Calculated properties

compound  symmetry  system  functional  remark  result
CuInSiTe4  I-4  -  r²SCAN  -  calculated density 5.371 g/cm^3; mean NN distance 2.585 Å; lattice constant a 6.249 Å; unit-cell edge length c 11.35 Å; Te-site bond length averaged over the 3 nearest neighbours 2.648 Å
RbLiCdO2  P3m1, no. 156  -  PBEsol  -  Debye temperature from elastic wave velocities 324.6 K
TaVTi4Ga2  I4/mmm  -  PBEsol  -  volume 15.4 Å³/atom
Cd2Be2S3Se  R3m, no. 160  -  evGW0@r2SCAN  -  calculated band-gap energy 2.92 eV
Sb2SSeTe  P21/m  +2% biaxial strain in the (010) plane  r2SCAN+D3(BJ)  -  lattice constant a 7.245 Å; b-axis lattice constant 4.050 Å; unit-cell edge length c 10.54 Å; calculated density 5.353 g/cm^3; mean NN distance 2.688 Å; min. Sb–1NN distance 2.509 Å
rock-salt magnesium selenide  -  -  PBEsol+D3  -  volume 20.2 Å³/atom
ordered InSb0.5As0.5  P4/mmm, no. 123  -  HSE06  -  volume 25.6 Å³/atom
Ca2SbBr  P4/mmm  -  HSE06  -  calculated smallest direct gap 0.738 eV
Sn2SiC  P3m1, no. 156  -  r²SCAN  -  frequency of the lowest Γ-point optical mode (negative values denote imaginary frequencies) 60.56 cm⁻¹
LaGeN2F  Cmcm, no. 63  -0.8% uniaxial strain along [100]  HSE06  without LO-TO splitting  highest phonon wavenumber at q = 0 (without LO–TO splitting) 994 cm⁻¹
KInO2  R-3m, no. 166  -  PBEsol+D4  -  ε(0) 10.3
BaNi2Pb2O7  I4/mmm, no. 139  -  r2SCAN+rVV10  not the ground state  total magnetic moment per atom 0.33 μ_B/atom